Calculated properties

With DFT (r2SCAN), we obtain for orthorhombic CsRbAuP [Ama2] a directional harmonic mean hole mass ⟨1/m_h*⟩⁻¹ of 1.397 mₑ, a G_Hill of 6.63 GPa, a modulus of elasticity (Hill average) of 17.93 GPa, a ν_H of 0.352, a longitudinal wave speed c_L in a polycrystal of 2.290 km s⁻¹ and an aggregate shear-wave velocity V_S of 1.095 km s⁻¹.

With r2SCAN+SOC, we obtain for rhombohedral RbTlI2 [R3m] a directional harmonic mean hole mass ⟨1/m_h*⟩⁻¹ of 1.873 mₑ.